Computed values

Q: What does r2SCAN give for a (11-20)-oriented surface of WC-type NbN (5.8-Å-thick slab)?
A: The vacuum work function is 4.09 eV.
Experimentally, NbN (phase not stated) has a work function of 3.92 eV.

Q: What does PET-OMAD-S (machine-learned potential) give for the (100) surface of MgZnO2 (space group Pmn21) (9.9 Å film)?
A: The surface formation energy is 1.24 J/m2.

Task: estimate the PET-OMat-S+D3(BJ) (machine-learned potential) result for a sheet of Bi2Sb2SeTe5 (space group No. 10) (number of layers: 1).
Answer: ΔHf -0.13 eV atom⁻¹

Q: What does PBEsol give for Na2TaNbO6 (space group R3)?
A: The average electron effective mass is 0.61 m0.

Q: What does PBE give for a (110)-oriented surface of TaRe2 (space group No. 139) (4.5-Å-thick slab)?
A: The vacuum work function is 4.71 eV.

Q: What does PBE give for a (100)-oriented surface of GaAl4P5 (space group No. 82) (17.3-Å-thick slab)?
A: The electron affinity (EA) is 4.66 eV.

Task: estimate the r2SCAN result for a neutral P-on-Cd antisite defect (P_Cd) in Cd2AsP3 (space group No. 5) (24-atom cell, μi = μi(pure element)).
Answer: energy of formation 2.58 eV

Task: estimate the PBEsol result for a (001)-oriented surface of FeMoSi2 (space group No. 4) (4.7-Å-thick slab).
Answer: vacuum work function 4.02 eV

Q: What does PBEsol give for the (010) surface of WMoO4 (space group Cmmm) (10.5 Å film)?
A: The vacuum work function is 5.14 eV.

Q: What does PBEsol+D3(BJ) give for an As atom occupying a Se lattice site (As_Se) (3-fold site) in BiSbSeTe2 (space group No. 8) (1 out of 6) (remark: doubtful: it includes the strain energy of another functional's geometry)?
A: The substitution energy E_sub is 0.86 eV.

Q: What does PBE give for a Sn atom occupying a Sb lattice site (Sn_Sb) in pyrargyrite (Ag3SbS3) (space group No. 161) (1 out of 6) (remark: doubtful)?
A: The total magnetic moment per cell is 0.413 μ_B and the largest atomic spin magnetic moment is 0.041 μ_B.

Task: estimate the PBE result for WSiO4 (space group No. 65) (remark: doubtful).
Answer: DOS within ~0.4 eV of EF 0.249 states/eV per atom

Task: estimate the PET-OMat-S (machine-learned potential) result for a (111)-oriented surface of vacancy-ordered double perovskite Rb2TiCl6 (17.1-Å-thick slab).
Answer: surface formation energy 0.04 J/m2

Q: What does MACE-MPA-0 (machine-learned potential) give for MnCu2 (space group No. 164)?
A: The average volume per atom is 12.5 Å³/atom.

Task: estimate the PET-OMAD-S (machine-learned potential) result for a (110)-oriented surface of B2 RuTi (space group No. 221) (17.2-Å-thick slab).
Answer: surface formation energy 2.61 J/m2

Q: What does LDA give for a sheet of CrSiTe3 (space group No. 148) (2 layers thick)?
A: The largest atomic spin magnetic moment is 3.047 μ_B.

Q: What does MACE-MPA-0 (machine-learned potential) give for AlFe2Co3 (space group No. 164)?
A: The bulk modulus B is 208 GPa.

Task: estimate the PBEsol result for TaSiC2 (space group P3m1).
Answer: DOS within ~0.4 eV of EF 0.228 states/eV per atom

Task: estimate the LDA result for MgZnGe2O4 (space group Pm) (remark: doubtful: it includes the strain energy of another functional's geometry).
Answer: ΔHf -1.67 eV atom⁻¹

Q: What does HSE06@PBE give for InAl2As3 (space group No. 156)?
A: The theoretical E_gap is 1.34 eV.

Q: What does PBEsol give for a (010)-oriented surface of CoFe (space group No. 11) (4.0-Å-thick slab)?
A: The magnetic moment per atom is 2.30 μB/atom.

Task: estimate the HSE06@PBE result for a (110) film of Cs2PtBr6 (≈8-Å-thick layer, indices in the ordered crystal's lattice basis).
Answer: theoretical E_gap 2.75 eV

Q: What does r2SCAN give for YIn2GaN4 (space group No. 8)?
A: The min. internuclear distance is 1.939 Å.

Q: What does PBE give for the (010) surface of Pb3HgSeTe3 (space group Amm2) (18.2 Å film)?
A: The VBM depth below vacuum is 4.48 eV.